compound	system	functional	remark	isotropic ¹¹⁵In hyperfine coupling [MHz]	principal ¹¹⁵In hyperfine value (smallest in size) [MHz]	principal ¹¹⁵In hyperfine value (middle in size) [MHz]	principal ¹¹⁵In hyperfine value (largest in size) [MHz]
underdense amorphous InGaZnO4 of density 5.53 g/cm³	In atom (neighbours O at 2.09, 2.17, 2.20 and 2.21 Å; nearest metal Zn at 2.85 Å; 1.83 Å from the defect) with the most spin in its sphere at an O vacancy holding one H (charge 0; as H on metal; the missing O was bonded to 3 In and 1 Zn; nearest metals In at 1.8 Å, Zn at 2.2 Å, In at 2.5 Å, In at 2.7 Å and In at 2.8 Å)	r²SCAN	not checked against measurements; a learned potential made the glass; it may ionize in a larger cell; this method's Ga and In couplings were 30 to 70% too small in two measured radicals; the isotropic part lacks core polarization; this form is never the stable one in HSE06	2523	2441	2446	2682